## LiC2HO2 [P-1], +3% uniaxial strain along [100]
r2SCAN+D3(BJ) results
⟨ε∞⟩: 2.626
n_avg (long-wavelength limit, mean over directions): 1.621

## moganite (silicon dioxide) [C2/c, #15], (100)-plane biaxial strain: +3%, cell clamped out of plane
DFT (r2SCAN) results
strain-induced change in total energy: 3.912 meV atom⁻¹
average of the two in-plane principal stresses (tension taken as positive): 1.528 GPa